compound, symmetry, method, result
YInGa2Cl6, R3, HSE06 hybrid DFT, calculated min. direct gap 3.89 eV; calculated band gap with SOC 3.73 eV
K2Li2NpSe4, "C2/m, monoclinic", r2SCAN+rVV10, average Bader charge of K 0.81 e; average Bader charge of Li 0.87 e; average Bader charge of Np 1.90 e; average Bader charge of Se -1.32 e
F2MnO8P2V, "P-1, triclinic", HSE06 hybrid DFT, calculated band gap Eg 2.52 eV
Ba2CuZnO4, P4/mmm, r2SCAN+U, 2p-projected electron count per O site in the occupied bands 5.3; centroid of the occupied O 2p PDOS (E_VBM = 0) -2.59 eV